Calculated properties

Calculations on an O atom (bonded to 1 In and 2 Ga; 3.48 Å from the defect) at an O vacancy (charge +2; the missing O was bonded to 3 In; nearest metals In at 2.3 Å, In at 2.5 Å, In at 2.7 Å, In at 3.2 Å and Ga at 3.5 Å) in amorphous phase of InGaZnO₄ (270 K/ps quench) with r²SCAN (remark: such values missed their lab check; a learned potential made the glass) yield a ¹⁷O quadrupole coupling constant (C_Q) of 5.03 MHz and a quadrupolar asymmetry parameter ηQ of 0.74.